{"compound": "FeNiPd₆", "space_group": "P4/mmm", "method": "HSE06 hybrid DFT", "calculated energy band gap [eV]": 0.00}
{"compound": "KSr₂LaTe₄", "space_group": "P2/m", "method": "HSE06 hybrid DFT", "calculated energy band gap [eV]": 1.65}
{"compound": "TiMnP", "space_group": "P-62m", "method": "r2SCAN meta-GGA", "calculated energy band gap [eV]": 0.00}
{"compound": "BaGdSi₄N₇", "space_group": "P6₃mc", "method": "HSE06 hybrid DFT", "calculated energy band gap [eV]": 4.03}